Computed values

- Al3Rh [Cmcm], in the unit cell of AgAl3: PBEsol N(E) within ~0.2 eV of EF 0.447 states/eV per atom
- AlAsSiS [P3m1]: rev-vdW-DF2 second-order elastic constant C13 12.33 GPa, second-order elastic constant C33 29.15 GPa, second-order elastic constant C44 8.22 GPa, Poisson's ratio (Voigt–Reuss–Hill average) 0.248
- ordered In0.5Al0.5GaPBi [Amm2]: PET-OMat-S (machine-learned potential) V/N 28.2 Å³/atom
- Zn2InZr [I-4m2]: r²SCAN calculated bandgap energy 0.00 eV